Computed values

2H-MoS₂, O at the S position next to P at the S position, 2H polytype, at the measured lattice, charge -1, C3v symmetry
functional: DFT-HSE06
mean O–Mo distance (defect O to 3 Mo neighbours): 2.053 Å
mean P–Mo distance (defect P to 3 Mo neighbours): 2.428 Å